DFT results

Task: estimate the DFT (r2SCAN) result for BaP2O6 (C2/c) (on the lattice of BaAs2O6).
Answer: reciprocal of the direction-averaged inverse hole effective mass 2.801 m_0

Task: estimate the DFT-PBEsol result for hexagonal Cr3SiU2 (#194).
Answer: cell volume per atom 15 Å³/atom

Q: What does r2SCAN+D3(BJ) give for C4H6Te4 (P21/c)?
A: The average Te-site bond length (first coordination sphere) is 2.119 Å.

Task: estimate the DFT-PBEsol result for tetragonal Br6K2Sn (#87).
Answer: cell volume per atom 32 Å³/atom

Q: What does optB88-vdW give for monoclinic Pb8S5SeTe2 (#10)?
A: The theoretical minimum direct energy gap is 0.344 eV.

Task: estimate the hybrid DFT (HSE06) result for tetragonal Ca2HfO6Ti (#124).
Answer: configurational energy (I4/m ordering taken as zero) 11.75 meV/atom

Task: estimate the hybrid DFT (HSE06) result for rhombohedral MgPb4S4Se (#160).
Answer: unit cell dimension a 4.131 Å, unit cell dimension c 51.26 Å, ρ 6.972 g/cm3 and mean distance to the closest neighbouring atom 2.886 Å

Q: What does DFT-PBEsol give for orthorhombic Ge4La3Rh4 (#71) (+3% biaxial strain parallel to (001))?
A: The cell volume per atom is 21 Å³/atom.